Formula	Case	Theory	Remark	Result
heavily Se-doped 4H-SiC (P6_3mc) with 2.78% substitution on the C sublattice (1.3×10²¹ cm⁻³)	neutral dopants in a periodic supercell, hexagonal site with 4 Si neighbours, lattice fixed at the undoped host's r2SCAN values, site symmetry m, without spin-orbit coupling	TASK on r²SCAN geometries	not checked against measurements; another form is close in energy, and other methods may prefer it	doping-induced shift of the lowest sublevel of the split valence band edge -0.033 eV; spectral weight of the lowest sublevel of the split valence band edge 48 %; energy shift upon doping of the second-lowest component of the split valence band maximum 0.031 eV; spectral weight of the second-lowest VBM-derived level 44 %
diamond-structure Si (Fd-3m) in which V replaces 1.56% of the atoms (N_V = 7.7×10²⁰ cm⁻³)	neutral dopants on a regular lattice, r2SCAN cell of the dopant-free crystal, SOC off	HSE06 on r²SCAN geometries	not checked against measurements; its carriers are neither clearly free nor bound; the valence band edge is ill-defined	doping-induced energy shift of the lowest VBM sublevel, minority spin -0.526 eV; spectral weight of the lowest-energy component of the split valence band maximum in the minority-spin channel 16 %; ΔE$_{VBM}$ (doped − undoped, 2nd-lowest sublevel, minority spin) 0.140 eV; minority-spin spectral weight of the second-lowest level of the split valence band edge 79 %
Tl-doped 3C-SiC (F-43m) with 6.25% of the Si sites substituted (3.0×10²¹ cm⁻³)	neutral dopants on a regular lattice, r2SCAN cell of the dopant-free crystal, SOC off	TASK on r²SCAN geometries	not checked against measurements; its carriers are neither clearly free nor bound; the valence band edge is ill-defined	doping-induced shift of the lowest sublevel of the split valence band edge -0.628 eV; spectral weight of the lowest sublevel of the split valence band edge 32 %; energy shift upon doping of the second-lowest component of the split valence band maximum 0.334 eV; spectral weight of the second-lowest VBM-derived level 57 %